Simulation summary

Calculations on a Zn atom (bonded to 4 O at 1.90 to 2.08 Å) in amorphous InGaZnO4 (a-InGaZnO4) (defect-free, melt-quenched sample 7) with HSE06 on r2SCAN geometries (remark: such values missed their lab check; a learned potential made the glass) yield a ⁶⁷Zn quadrupolar coupling constant C_Q of 17.7 MHz.